DFT results

Within r2SCAN on r2SCAN+rVV10 geometries, a surface Ru atom (bonded to 6 Al and 4 Ru, and to 2 C and Ru of the adsorbate; 0.3 Å above the adsorbate-free surface's top heavy atom; one of 2 alike) beside intact adsorbed (2,4-dimethylpentadienyl)(ethylcyclopentadienyl)ruthenium on bare (110) face of RuAl (1.00 nm⁻² coverage) (remark: partly dissociated, with a bond stretched by over 18%) is found to have a Bader charge of Ru (ground state) of -1.12 e, a Bader charge of Ru (with the core hole, counting its charge) of -1.09 e and a range of the initial-state Ru 3d5/2 shifts over the like atoms (highest less lowest) of 0.09 eV. the gas-phase reaction MgCpCl → MgCp + Cl was studied in ωB97M-V//PBE0-D3(BJ) (remark: not checked against measurements), where its bond dissociation enthalpy at 298 K equals 483.7 kJ/mol, its Gibbs energy of reaction at 298 K and 1 bar equals 446 kJ/mol, its Gibbs energy of reaction at 500 K and 1 bar equals 419 kJ/mol and its Gibbs energy of reaction at 700 K and 1 bar equals 392 kJ/mol. Be incorporated on the Si sublattice (Be(Si)) in 3C-CSi (net charge -2 e) was studied in HSE06, where its distance from Be to C (the 4 nearest C) equals 1.89 Å and its stretching force constant between Be and C (the 4 nearest C) equals 2.8 eV/Å². PdSi (space group Pnma, no. 62) was studied in r2SCAN + defect scattering theory (remark: not checked against measurements), where its residual resistivity per at.% of excess Pd (dilute limit, with Si vacancy as the compensating defect) equals 32.6 μΩ cm.